Task: estimate the HSE06 on r2SCAN geometries result for an In atom (bonded to 6 O; 2.80 Å from the defect) at interstitial H (charge -1; as a hydroxyl; nearest metals Zn at 2.5 Å, In at 2.5 Å, In at 2.7 Å, In at 2.8 Å and In at 3.0 Å) in amorphous In-Ga-Zn-O (In:Ga:Zn = 4:1:1) (remark: such values missed their lab check, which had only other elements; a learned potential made the glass; metals trap two of the electrons, and in HSE06 such forms are almost never as stable as charge +1; includes a lasting rearrangement of the glass).
Answer: quadrupole coupling C_Q of ¹¹⁵In -175 MHz

Task: estimate the LAK on r2SCAN geometries result for an In atom (bonded to 6 O at 2.10 to 2.38 Å) in a-In2O3 (defect-free, quenched sample 6) (remark: such values missed their lab check, which had only other elements; a learned potential made the glass).
Answer: quadrupole coupling C_Q of ¹¹⁵In -221 MHz

Task: estimate the r2SCAN with semicore states result for an In atom (bonded to 6 O at 2.00 to 2.60 Å) in amorphous ternary oxide containing indium and gallium in a mole ratio of 1 to 1 (defect-free, quenched sample 8) (remark: such values missed their lab check, which had only other elements; a learned potential made the glass).
Answer: quadrupole coupling C_Q of ¹¹⁵In -438 MHz

Q: What does HSE06 on r2SCAN geometries give for an In atom (bonded to 5 O; 3.82 Å from the defect) at interstitial H (charge +1; as a hydroxyl; nearest metals Zn at 2.4 Å, In at 2.5 Å, Zn at 2.5 Å, In at 2.9 Å and Zn at 3.1 Å) in amorphous In-Zn oxide (In:Zn = 2:1) (remark: such values missed their lab check, which had only other elements; a learned potential made the glass)?
A: The quadrupole coupling C_Q of ¹¹⁵In is 345 MHz.

Task: estimate the r²SCAN result for an In atom (bonded to 6 O; to 5 O without the defect; 2.71 Å from the defect) at interstitial H (charge +1; as a hydroxyl; nearest metals In at 2.5 Å, In at 2.6 Å, In at 2.7 Å, In at 2.7 Å and Ga at 3.2 Å) in amorphous ternary oxide containing indium and gallium in a mole ratio of 2 to 1 (remark: such values missed their lab check, which had only other elements; a learned potential made the glass).
Answer: quadrupole coupling C_Q of ¹¹⁵In 188 MHz and field-gradient asymmetry η 0.80

Q: What does LAK on r2SCAN geometries give for an In atom (bonded to 5 O; 3.24 Å from the defect) at an O vacancy holding one H (charge +1; as H on metal; the missing O was bonded to 2 In and 1 Ga; nearest metals Ga at 1.8 Å, In at 2.1 Å, In at 2.6 Å, In at 3.2 Å and In at 3.7 Å) in amorphous In-Ga-Zn oxide (In:Ga:Zn = 3:1:1) (remark: such values missed their lab check, which had only other elements; a learned potential made the glass)?
A: The quadrupole coupling C_Q of ¹¹⁵In is -160 MHz.

Task: estimate the HSE06 on r2SCAN geometries result for an In atom (with a share of the trapped electrons; neighbours O at 2.09, 2.13, 2.17 and 2.32 Å; nearest metal Ga at 2.59 Å; 1.65 Å from the defect) at an O vacancy (charge 0; the missing O was bonded to 3 In and 1 Ga; nearest metals In at 1.7 Å, Ga at 2.1 Å, In at 2.3 Å, In at 2.4 Å and Ga at 3.0 Å) in amorphous In-Ga oxide (In:Ga = 1:2) (remark: such values missed their lab check, which had only other elements; a learned potential made the glass).
Answer: quadrupole coupling C_Q of ¹¹⁵In -259 MHz and field-gradient asymmetry η 0.41

Q: What does LAK on r2SCAN geometries give for an In atom (bonded to 5 O and 1 H; to 5 O without the defect; 2.31 Å from the defect) at an O vacancy holding two H (charge 0; as two H on metals; the missing O was bonded to 2 In and 1 Ga; nearest metals In at 1.8 Å, In at 2.1 Å, Ga at 2.9 Å, In at 3.2 Å and In at 3.5 Å) in amorphous In-Ga-Zn-O (In:Ga:Zn = 10:1:1) (remark: such values missed their lab check, which had only other elements; a learned potential made the glass)?
A: The quadrupole coupling C_Q of ¹¹⁵In is -188 MHz.

Task: estimate the r²SCAN result for an In atom (bonded to 5 O; 3.16 Å from the defect) at interstitial H (charge -1; as H on metal; nearest metals In at 1.8 Å, In at 2.1 Å, In at 2.8 Å, In at 3.1 Å and In at 3.2 Å) in amorphous ternary oxide containing indium and zinc in a mole ratio of 5 to 1 (remark: such values missed their lab check, which had only other elements; a learned potential made the glass; usually not the lowest form at this charge; the sign means little, as η is near 1).
Answer: quadrupole coupling C_Q of ¹¹⁵In 151 MHz and field-gradient asymmetry η 0.91

Q: What does r2SCAN with semicore states give for an In atom (bonded to 5 O at 2.09 to 2.21 Å) in amorphous In-Ga-Zn oxide (In:Ga:Zn = 3:2:1) (defect-free, quenched sample 4) (remark: such values missed their lab check, which had only other elements; a learned potential made the glass)?
A: The quadrupole coupling C_Q of ¹¹⁵In is 265 MHz.

Q: What does r²SCAN give for an In atom (bonded to 7 O; to 6 O without the defect; 2.98 Å from the defect) at an O vacancy with one H 2.1 Å away (charge -1; as H on metal; the missing O was bonded to 2 Ga and 1 Zn; the metals nearest to the vacant site are Ga at 1.6 Å, Zn at 1.9 Å, Ga at 1.9 Å, Ga at 2.7 Å and Zn at 3.4 Å) in amorphous In-Ga-Zn-O (In:Ga:Zn = 2:1:1) (remark: such values missed their lab check, which had only other elements; a learned potential made the glass; it may ionize in a larger cell; metals trap two of the electrons, and in HSE06 such forms are almost never as stable as charge +1)?
A: The quadrupole coupling C_Q of ¹¹⁵In is -190 MHz and the field-gradient asymmetry η is 0.62.

Q: What does LAK on r2SCAN geometries give for an In atom (bonded to 5 O; 2.66 Å from the defect) at an O vacancy holding two H (charge +2; as one H on metal and a hydroxyl; the missing O was bonded to 3 In and 1 Ga; nearest metals In at 2.1 Å, Ga at 2.2 Å, In at 2.2 Å, In at 2.5 Å and In at 3.4 Å) in amorphous ternary oxide containing indium and gallium in a mole ratio of 3 to 1 (remark: such values missed their lab check, which had only other elements; a learned potential made the glass)?
A: The quadrupole coupling C_Q of ¹¹⁵In is 284 MHz.